When trigonal FeGeSbO6 (P-31c, No. 163) is calculated with r2SCAN+U, the net moment is 0.0 μB/atom. We ran r2SCAN meta-GGA on tetragonal NiAsO4 (I4_1md, No. 109) and found that its net moment is 0.2 μB/atom. We ran r2SCAN meta-GGA on ErRuAsO (P4/nmm) (remark: 4f moments left out) and found that its net moment is 0.0 μB/atom. We ran HSE06 hybrid DFT on monoclinic Ga3SiCN3 (Pm, No. 6) and found that its net moment is 0.0 μB/atom.